Calculated properties

Formula  Space group  Case  Theory  Result
Ru (ruthenium)  -  film with its surfaces parallel to the (10-10) planes, thickness ≈ 12 Å, Ir substituted for the outermost Ru  DFT (PBE)  near-Fermi-level density of states (DOS, window half-width ≈ 0.2 eV) 1.094 states/eV per atom
beta-silver telluride  P21/c  neutral Ag-site vacancy (V_Ag) (8-fold site), 24-atom supercell  DFT (PBEsol)  near-Fermi-level density of states (DOS, window half-width ≈ 0.4 eV) 0.275 states/eV per atom